First-principles data

DFT (r2SCAN) predicts that CaCuAgGa2 (space group I-4m2) has an average volume per atom of 19.1 Å³/atom.
DFT (r2SCAN) gives MgTa3B8 (space group P6/mmm) an elastic modulus c11 of 611 GPa, an elastic modulus c12 of 79.1 GPa, an elastic modulus c13 of 120 GPa, an elastic modulus c33 of 414 GPa and an elastic modulus c44 of 168 GPa.